DFT results

* Sr2Ir3Rh (space group #166): DFT-LDA (remark: doubtful: it includes the strain energy of another functional's geometry) formation enthalpy -0.24 eV/atom
* ordered Sc0.4In0.2Al0.4N (space group #166): DFT (PBEsol) lowest Γ-point phonon frequency excluding acoustic modes (imaginary reported as negative) 99.67 cm-1, one-third of the trace of the high-frequency dielectric tensor 8.512, κ_lat ⊥ c at 300 K 13.56 W/m·K, zero-frequency electronic refractive index (directional average) 2.917
* ordered In0.5Al0.5S (space group #24): DFT (PBEsol) density 3.377 g/cm³, average nearest-neighbor distance ⟨dNN⟩ 2.366 Å, lattice parameter along the a axis 5.989 Å, b-axis lattice constant 6.998 Å, cell length c 9.663 Å, average of the 2 shortest interatomic distances from the In site 2.812 Å
* Sr2NiCu (space group #160), constrained to the Sr2AuCu lattice: DFT (PBEsol) basal-plane resistivity due to electron-phonon scattering at 300 K 16.13 μΩ·cm, ρph(300 K) along c 17.65 μΩ·cm, λe-ph 0.189, 300 K electron mean free path 12.40 nm